trigonal Al6N5P [P31m, trigonal], germanium-for-phosphorus substitution, sublattice concentration 1/6 by GAM (remark: doubtful: it includes the strain energy of another functional's geometry) -> substitution energy 3.9 eV
wurtzite zinc selenide [P63mc, hexagonal], scandium-for-zinc substitution, sublattice concentration 1/24 by MACE-MPA-0+D3(BJ) (machine-learned potential) -> substitution energy -1.5 eV
tetragonal Y4Rh3Au [P4/mmm, tetragonal], hafnium-for-yttrium substitution (13-fold site), sublattice concentration 1/16 by r2SCAN -> substitution energy 0.4 eV
AlB2-type vanadium diboride [P6/mmm, hexagonal], bromine-for-boron substitution, sublattice concentration 1/16 by PET-OMAD-S (machine-learned potential) -> substitution energy 9.4 eV